{"compound": "Zr36Cd18N19", "space_group": "P3m1", "method": "GGA-PBEsol", "magnetization M [μB/atom]": 0.00}
{"compound": "Y3NbO7", "space_group": "R-3m", "method": "r²SCAN", "magnetization M [μB/atom]": 0.00}
{"compound": "NaPt3Cu22", "space_group": "P4/nmm", "method": "r²SCAN", "magnetization M [μB/atom]": 0.00}
{"compound": "Sr2Pd6Si", "space_group": "Fm-3m", "method": "r²SCAN", "magnetization M [μB/atom]": 0.00}
{"compound": "CsRbSm2S4", "space_group": "Pmma", "method": "r²SCAN", "remark": "4f moments left out", "magnetization M [μB/atom]": 0.00}
{"compound": "CsBaSrLaMg8Al8N16", "space_group": "I-4", "method": "r²SCAN", "magnetization M [μB/atom]": 0.00}
{"compound": "InHf3S6", "space_group": "R-3", "method": "r²SCAN+rVV10", "magnetization M [μB/atom]": 0.00}
{"compound": "ordered ZrGe0.75Si0.25", "space_group": "Pmm2", "method": "r²SCAN", "magnetization M [μB/atom]": 0.00}
{"compound": "NaY2Rh2O7", "space_group": "Cmc2_1", "method": "r²SCAN+rVV10", "magnetization M [μB/atom]": 0.00}
{"compound": "TiTaSi2", "space_group": "P21/m", "method": "GGA-PBEsol", "magnetization M [μB/atom]": 0.00}
{"compound": "CuAlSiTe4", "space_group": "I-4", "method": "r²SCAN+rVV10", "magnetization M [μB/atom]": 0.00}
{"compound": "PbScIn9Hf(BO3)12", "space_group": "P3", "method": "r²SCAN", "magnetization M [μB/atom]": 0.00}
{"compound": "GaSnBi2", "space_group": "I-42d", "method": "r²SCAN+rVV10", "magnetization M [μB/atom]": 0.00}
{"compound": "Mg10(CN2)9BrCl", "space_group": "P2/m", "method": "r²SCAN+rVV10", "magnetization M [μB/atom]": 0.00}
{"compound": "Mo2O3", "space_group": "Pbcn", "method": "r²SCAN", "magnetization M [μB/atom]": 0.00}
{"compound": "Mg12FeO13", "space_group": "R-3", "method": "r²SCAN+U", "remark": "the magnetic order is undecided", "magnetization M [μB/atom]": 0.15}
{"compound": "SrAg4PdAl4Si4O18", "space_group": "I4_1/amd", "method": "r²SCAN", "magnetization M [μB/atom]": 0.00}
{"compound": "Nb6AlPb", "space_group": "Pmma", "method": "r²SCAN", "magnetization M [μB/atom]": 0.00}
{"compound": "TaIr2AlSb2", "space_group": "I-42d", "method": "r²SCAN+rVV10", "magnetization M [μB/atom]": 0.00}
{"compound": "Ca2LaMg2Si2O8(AsO4)", "space_group": "I4_1/acd", "method": "r²SCAN", "magnetization M [μB/atom]": 0.00}
{"compound": "Ga12SbAs2P9", "space_group": "I222", "method": "r²SCAN+rVV10", "magnetization M [μB/atom]": 0.00}
{"compound": "BaIrO3", "space_group": "C2/c", "method": "r²SCAN", "magnetization M [μB/atom]": 0.20, "lab value": "BaIrO3 (9R, C2/m): saturation moment per atom 0.006 μB (single crystal, weak ferromagnetism, approximate, below Tc)"}
{"compound": "La5Ge2Se2", "space_group": "P-3m1", "method": "r²SCAN+D4", "remark": "the magnetic order is undecided", "magnetization M [μB/atom]": 0.19}
{"compound": "Co18Ni14IrCu11", "space_group": "R-3m", "method": "r²SCAN", "remark": "the magnetic order is undecided", "magnetization M [μB/atom]": 0.96}
{"compound": "Pd6Cu2AsS", "space_group": "P2", "method": "HSE06", "magnetization M [μB/atom]": 0.00}
{"compound": "TlBa4In3O10", "space_group": "Pma2", "method": "r²SCAN", "magnetization M [μB/atom]": 0.00}
{"compound": "ordered ScSe0.5S0.5", "space_group": "R-3m", "method": "LDA", "magnetization M [μB/atom]": 0.00}
{"compound": "EuAg3MgIr3(SO4)8", "space_group": "C2/m", "method": "r²SCAN", "remark": "the magnetic order is undecided", "magnetization M [μB/atom]": 0.15}
{"compound": "Mg2Zr6N9", "space_group": "Cmc2_1", "method": "r²SCAN", "magnetization M [μB/atom]": 0.00}
{"compound": "Sr2Ru3O12", "space_group": "C2/c", "method": "r²SCAN", "remark": "the magnetic order is undecided", "magnetization M [μB/atom]": 0.00}
{"compound": "Ba6PbGe14Si9O54", "space_group": "Pm", "method": "r²SCAN", "magnetization M [μB/atom]": 0.00}
{"compound": "HeTi8O16", "space_group": "Cm", "method": "r²SCAN", "magnetization M [μB/atom]": 0.00}